First-principles data

## BaSrMg4N4 (space group P-3m1), (01-11) surface
r2SCAN results
specific surface energy: 0.78 J/m2